Computed values

(011) Ag2 Sb1 Tb5 surface (Pna2_1) | r2SCAN+rVV10 | E_surf 1.2 J/m²